AlAsO4 [I-4], +2% biaxial strain in the (001) plane by DFT-PBEsol → E(ε) − E(0) 1.294 meV/atom, mean biaxial stress (tension positive) 0.661 GPa
monoclinic In2TeS4 [C2/m], under biaxial strain of -0.75% in the (001) plane by HSE06+D3 → theoretical direct gap Eg,dir 2.029 eV
tetragonal CuAgZnPd [P4mm] by DFT-HSE06 (remark: doubtful: it relaxed to a cell whose proportions differ from the given one's by over 8%) → theoretical bandgap 0.00 eV
Ta2NbGe6 [C222] by DFT-r2SCAN → cell parameter a 4.973 Å, length of lattice vector b 8.613 Å, unit-cell parameter c 6.755 Å, D_calc 10.22 g/cm³, mean NN distance 2.661 Å
orthorhombic platinum (Pt) [Cmcm] by DFT-PBEsol → D_calc 21.41 g/cm³, mean NN distance 2.718 Å, cell parameter a 2.718 Å, length of lattice vector b 4.728 Å, unit-cell parameter c 4.710 Å, shortest Pt nearest-neighbor distance 2.718 Å [observed: Pt (native platinum, Fm-3m): density = 21.45 g/cm³]
Sn6SiC [P3m1], +1.5% biaxial strain in the (0001) plane by GFN1-xTB (tight binding) → V/N 26.7 Å3/atom
rhombohedral AlZnScO4 [R3m] by DFT-HSE06 → theoretical bandgap 5.07 eV
D022 titanium trialuminide by DFT-PBEsol → electron-phonon resistivity at 300 K 9.9 μΩ cm [observed: TiAl3 (I4/mmm): resistivity = 20 μΩ cm (film, approximate value)]
monoclinic MgBaTeSe [Pm] by DFT-r2SCAN → D_calc 4.862 g/cm³, mean NN distance 2.928 Å, cell parameter a 7.787 Å, length of lattice vector b 4.282 Å, unit-cell parameter c 7.868 Å, conventional unit-cell parameter β 106.5 degrees
monoclinic CaSrRa2Br8 [C2/m], +3% axial strain in the [010] direction by DFT-HSE06 → theoretical direct gap Eg,dir 5.290 eV, E(ε) − E(0) 1.311 meV/atom, uniaxial stress (tension positive) 0.403 GPa
tetragonal GaSc3N4 [I4/mmm] by DFT-PBEsol → theoretical bandgap 0.44 eV
trigonal TaHf2Se4Te2 [P3m1], -1% axial strain in the [1-100] direction by r²SCAN+D3(BJ) (remark: without LO-TO splitting) → maximum zone-center phonon frequency (no LO-TO splitting) 235 cm-1
Sr2LaTaO6 [C2/m] by v2-sregTM → electron effective mass 0.76 mₑ
monoclinic TaRbSBr4 [C2] by DFT (LDA) → E_f -1.42 eV per atom
cubic VAlSr2O6 [Fm-3m] by DFT (LDA) → theoretical bandgap 1.33 eV
cubic ZnSr3O [Pm-3m] by DFT-HSE06 (remark: without LO-TO splitting) → maximum zone-center phonon frequency (no LO-TO splitting) 218 cm-1